## α-cristobalite SiO₂(101) surface with 4.9 single silanol groups per nm², band of the antisymmetric deformation of CH3 bonded to Si (4 modes per cell) at the reacting site after the step O-H* + SiMe3(OMe) → O-SiMe2(OMe)* + CH4, lateral cell size 1.6 nm²
PBEsol results
remark: not checked against measurements; the product may have lower forms; rough, from few k-points
infrared intensity per cell, sum of the two in-plane polarizations: 8.2 km/mol